formula, symmetry, method, theoretical Eg [eV]
Pd₇BaClF₁₅, Pm, r2SCAN0, 4.44